When the (100) surface of SrAuBi2 (P4/nmm) (7.1 Å film) is calculated with r2SCAN+SOC, the density of states within about 0.2 eV of the Fermi level is 0.620 states/eV per atom.